Calculated properties

amorphous Al2O3 with 7.2 OH per nm², H2 adsorbed on a full inhibitor layer of trimethoxy(phenyl)silane (bound by SiPh(OMe)3 + H* → SiC8H11O2* + CH4O; 1.8 per nm²), 1.11 nm² cell, gas at 10 Pa by transition-state theory on r2SCAN+rVV10 (remark: this method missed its lab check on layers' densities and losses; one patch of a glass that a learned potential made; the slab has a lower form) → log10(θ) at adsorption-desorption equilibrium for the intact molecule, 250 °C, reactions ignored -8.5
methylated amorphous SiO2 (a model of SiOCH), with 2.8 Si-CH3 and 1.4 OH per nm², tricarbonyl(trimethylenemethane)ruthenium adsorbed on a full inhibitor layer of (3-aminopropyl)triethoxysilane (bound by APTES + H* → SiC7H18NO2* + C2H6O; 0.7 per nm²), 1.45 nm² cell by HSE06-D3(BJ)//r2SCAN+rVV10 (remark: not checked against measurements; one patch of a glass that a learned potential made; the slab may have a lower form) → molecular adsorption energy (negative if bound) -0.73 eV
amorphous HfO2 film surface with an areal OH density of 6.7/nm², reaction C4H11O3Si* + H* → C4H10 + H2O3Si* at a full inhibitor layer of butyltrihydroxysilane (bound by Si(nBu)(OH)3 + OH* → SiC4H11O3* + H2O; 4.2 per nm²), 1.19 nm² cell by optB88-vdW//r2SCAN+rVV10 (remark: r2SCAN+rVV10 missed its lab check on layers' densities and losses; a higher saddle may lie on the way; one patch of a glass that a learned potential made; other bonds change too) → energy barrier 2.76 eV
amorphous Si3N4 with 4.3 NH2 and 4.3 NH per nm², reaction C2H2N3* + H2O → triazole + OH* at a full inhibitor layer of 1,2,4-triazole (bound by triazole + NH2* → C2H2N3* + NH3; 3.4 per nm²), 1.16 nm² cell by r2SCAN+rVV10 (remark: this method missed its lab check on layers' densities and losses; a higher saddle may lie on the way; a lower path may exist; its edge-sharing tetrahedra may be unusually reactive; one patch of a glass that a learned potential made; the slab has a lower form) → activation barrier from the adsorbed state 2.32 eV, apparent activation energy relative to the separated reactants 1.52 eV